Simulation summary

CSi3 [P3m1, #156] | PBEsol (remark: without LO-TO splitting) | highest phonon wavenumber at q = 0 (without LO–TO splitting) 704 cm-1